DFT results

Formula	Symmetry	Case	Method	Result
ZrRh2Pt	P4/mmm, no. 123	(100) facet, RhPt-terminated, with ZrRh beneath	r2SCAN	WF 4.79 eV
CsCl-type barium telluride	-	(110) facet, BaTe-terminated, with BaTe beneath	r²SCAN+rVV10	filled surface-state position with respect to the VB maximum 0.28 eV; half the trace of the surface stress tensor (tensile positive) 0.7 N/m